Calculated properties

At the r²SCAN with HSE06's opening level, an a-SiO₂/mostly crystalline HfO₂ interface with a 75/25 Zr/Mg mixed-oxide layer (remark: a learned potential made the glass) shows a calculated slab gap of 5.007 eV. According to r²SCAN, the BeCu–In₂AsP (001) interface has an interface energy of 1.23 J/m². According to r²SCAN+rVV10, Tm (0001) on top of HfGeTe₄ (010) has a shortest distance across of 2.76 Å and an interface dipole of -0.79 eV. At the r²SCAN with HSE06 band edges level, largely disordered RuZr in contact with a-HfO₂ (remark: a learned potential made the glass; doubtful) shows a hole barrier of 4.268 eV. According to dielectric-dependent PBE0, amorphous Nb0.8Ho0.2O2.3 on GaN (remark: a learned potential made the glass; 4f levels left out) has a calculated insulator gap of 5.311 eV. According to r²SCAN+rVV10, TbAs (100) on top of Al₅C₃N (0001) (remark: this method failed a lab check: work of separation) has a work of separation of 0.84 J/m². According to r²SCAN+rVV10 with HSE06 band edges, a ZnGeAs₂ (100)/InGaP₂ (001) [zincblende (100)] junction, lattice match 3 (remark: not checked against measurements) has a valence offset (film less substrate) of 0.50 eV and a conduction offset (film less substrate) of -0.26 eV. According to r²SCAN, the PdSn₄–CdZnTe₂ (001) interface has an interface energy of 0.39 J/m². At the a dielectric-dependent hybrid + spin-orbit coupling level, the K₀.₅Na₀.₅Ta₀.₅Nb₀.₅O₃/K₀.₅Na₀.₅NbO₃ heterojunction, strained to K₀.₅Na₀.₅Ta₀.₅Nb₀.₅O₃ (001) (remark: this method failed a lab check: barrier for electrons) shows an electron barrier from the first layer into the second of -0.302 eV. At the r²SCAN+rVV10 level, TiAl (001) on top of tetragonal YSi₂ (001) shows a work of separation of 4.79 J/m², a shortest distance across of 2.58 Å and a contact potential of 0.24 eV. According to r²SCAN+rVV10, NbSb₂ (201̄) on top of Gd₂O₃ (110) has a shortest distance across of 2.08 Å and an interface dipole of 2.00 eV. At the a dielectric-dependent hybrid + spin-orbit coupling level, the LaAlO₃/AgTa₀.₅Sb₀.₅O₃ heterojunction, strained to LSAT (001) shows a hole barrier from the first layer into the second of -0.383 eV, a calculated first layer's gap of 5.449 eV and a calculated second layer's gap of 3.774 eV. At the r²SCAN+rVV10 level, Ir(111) on MgF2(100) (rutile structure) shows a spacing of 2.87 Å. At the r²SCAN+rVV10 level, I-42m Cu2HgSiTe4(001) on Fd-3m ZnRh2O4(100) shows a work of separation of 1.61 J/m², a shortest distance across of 1.85 Å and an interface dipole of -0.97 eV. At the r²SCAN+rVV10 level, PdS₂ (001) on top of TlBr (100) shows a work of separation of 0.34 J/m², a shortest distance across of 3.23 Å and an interface dipole of 0.17 eV. At the r²SCAN+rVV10 level, I4/mmm In(001) on F-43m CdTe(100) shows a shortest distance across of 3.04 Å and an interface dipole of -0.52 eV.